Crystal & System & Method & Remark & Result \\
\hline
clean TiN(100) & Zr atom (bonded to 4 N, and to N of the surface) of intact adsorbed Zr(NMe2)4, adsorption density 0.86 nm⁻² & PBEsol ΔSCF on r2SCAN+rVV10 geometries & its lab check passed, but had no case like this; its calibration, in a metal, may not carry over; less sure for a transition metal in a compound & core-level Zr 3d5/2 binding energy (from the Fermi level, calibrated to one measured line) 180.24 eV \\
hydroxylated m-ZrO$_2$(-111) slab with 4.5 bridge-bonded OH per nm² of surface & surface Zr atom (bonded to 6 O, and to N of the adsorbate; 1.5 Å below the adsorbate-free surface's top heavy atom; one of 2 alike) beside the adsorbed product of the step O-H* + Hf(NEtMe)4 → O-Hf(NEtMe)3* + HNEtMe, adsorption density 0.75 nm⁻² & PBEsol ΔSCF on r2SCAN+rVV10 geometries & its lab check passed, but had no case like this; its calibration, in a metal, may not carry over; the product may have lower forms; less sure for a transition metal in a compound & core-level Zr 3d5/2 binding energy (from the vacuum level of the adsorbate-free surface, calibrated to one measured line) 185.74 eV \\
gaseous zirconium tetraiodide (ZrI4) & Zr atom (bonded to 4 I), molecule in vacuo & RPBE ΔSCF on r2SCAN+rVV10 geometries & its lab check passed, but lacked some of these elements; its calibration, in a metal, may not carry over; less sure for a transition metal in a compound & core-level Zr 3d5/2 binding energy (from the vacuum level, calibrated to one measured line) 187.68 eV \\
α-cristobalite SiO$_2$(101) slab with single (Q3) silanols at a coverage of 4.9 nm⁻² & Zr atom (bonded to 4 I, and to O of the surface) of intact adsorbed ZrI4, adsorption density 0.61 nm⁻² & r2SCAN ΔSCF on r2SCAN+rVV10 geometries & its lab check passed, but had no case like this; its calibration, in a metal, may not carry over; less sure for a transition metal in a compound & core-level Zr 3d5/2 binding energy (from the vacuum level of the adsorbate-free surface, calibrated to one measured line) 187.44 eV \\